{"compound": "orthorhombic VMoCo2Si2", "space_group": "Pmn21", "system": "biaxially strained by -0.75% in the (001) plane", "method": "PET-MAD-S 1.6 (machine-learned potential)", "energy difference ΔE with respect to the unstrained lattice [meV atom⁻¹]": 1.772, "mean in-plane stress σ∥ (positive = tensile) [GPa]": -3.170}